DFT results

compound & space group & method & computed lowest direct band-gap energy E_dir [eV] \\
\hline
W3MoS3Se5 & P3m1 & GGA-PBEsol & 1.264 \\